The (001) surface of Pt5S4 (space group P21/c) was studied in BEEF-vdW, on RPBE's structures, where its adsorption energy of O by BEEF-vdW equals 1.56 eV, its adsorption energy of OOH by BEEF-vdW equals 3.96 eV and its adsorption energy of O less that of OOH by BEEF-vdW equals -2.40 eV. The (11-20) facet of Fe4RhGa2 (space group #166) was studied in BEEF-vdW, on RPBE's structures, where its adsorption energy of O by BEEF-vdW equals -0.78 eV. The (110) facet of Pd17In4Se4 (space group #87) was studied in BEEF-vdW, on RPBE's structures, where its adsorption energy of O by BEEF-vdW equals 1.45 eV, its adsorption energy of OOH by BEEF-vdW equals 3.29 eV and its adsorption energy of O less that of OOH by BEEF-vdW equals -1.84 eV. Within BEEF-vdW, on RPBE's structures, the (110) facet of Fe2Co3 (space group #139) is found to have an adsorption energy of O by BEEF-vdW of -0.55 eV. The (01-18) surface of Zr4C3N (space group R-3m) was studied in BEEF-vdW, on RPBE's structures, where its adsorption energy of O by BEEF-vdW equals -0.40 eV. Within BEEF-vdW, on RPBE's structures, the (001) facet of Mn2RhSn3 (space group #65) is found to have an adsorption energy of O by BEEF-vdW of -0.34 eV. The (0001) facet of α-Ta2C was studied in BEEF-vdW, on RPBE's structures, where its adsorption energy of O by BEEF-vdW equals -2.71 eV. The (301) facet of Pd6CuSn2 (space group #136) (slab: large) was studied in BEEF-vdW, on RPBE's structures, where its adsorption energy of O by BEEF-vdW equals 1.13 eV.